Y6NiPdAg4 (space group C2/m) by MACE-MPA-0 (machine-learned potential) → shear modulus (Hill average) 29.52 GPa, Young's modulus (Hill average) 77.60 GPa, highest zone-centre vibration of the computed cell 135.2 cm⁻¹, energy of mixing from Y3PdAg2 and Y3NiAg2 in the P-3m1 structure -0.283 meV/atom, Poisson's ratio (Hill average) 0.314, longitudinal speed of sound in a polycrystal 4.019 km/s
Sn5GeSi3C (space group Cm) by HSE06 → formation energy 0.35 eV/atom